DFT results

compound	symmetry	method	conduction-band effective mass [m0]
Tl2GaF5	Cmcm	r2SCAN	0.79
BiPaMoO6	P-31c	r2SCAN	6.40
PbCd2Ni6Te3O18	P6_3/m	r2SCAN+U	0.65
Na2LiCaCl5	Cmc2_1	r2SCAN+rVV10	0.46
Rb6H5Cl	C2/m	r2SCAN+rVV10	0.86
(NH4)2CrO4	C2/m	r2SCAN+rVV10	3.70
Sb2O(SO4)2	P41212	r2SCAN	3.30
CaSeF6	R-3	r2SCAN	2.40
CsUO3F	P2_1/m	r2SCAN	18.00
Ni2CoMn3(PO4)6	P1	r2SCAN+U	8.30
CuFeI2Cl2	C2	r2SCAN+U+rVV10	8.00
Cs4AuHF2	P2/m	r2SCAN+rVV10	0.69
Sc2H2BrCl3	P3m1	r2SCAN+rVV10	4.90
CaCr2F10	C2	r2SCAN+U	29.00
MgBe2F6	C2/c	r2SCAN	0.62
Dy(IO3)3	P21/c	r2SCAN	3.60
La2MgH8	Immm	r2SCAN	0.53
Li5ScO4	P2/m	r2SCAN	1.50
Cs2Rb5O2Cl3	I4/mmm	r2SCAN+rVV10	0.45
Mg2GeI6	P-31m	r2SCAN+rVV10	0.74
C15H11NO2S6	P-1	r2SCAN+rVV10	9.20
K5O2Br	Cmcm	r2SCAN+rVV10	0.47
Rb2Mg2InCl7	I4/mmm	r2SCAN+rVV10	0.86
GaAsO4·H2O	C2/c	r2SCAN	0.42
ordered Hg0.5Zn0.5O	Pna2_1	r2SCAN	0.31
C12H17NO5S	P-1	r2SCAN+rVV10	7.50
Ca3Ce2TiP6	C2/m	r2SCAN	0.72
C17H10FN3O2	P-1	r2SCAN+rVV10	8.80
phase Egg (AlSiO3(OH))	-	r2SCAN	0.43
Mn3Ti(PO4)4	Pm	r2SCAN+U	1.80
AcSCl	P2_1/c	r2SCAN+rVV10	1.90
C4H5NO2S2	P2_12_12_1	r2SCAN+rVV10	8.10